Simulation summary

We ran PET-OMat-S (machine-learned potential) on Co15AgSn4 (P4/mmm) and found that its bulk modulus is 144 GPa.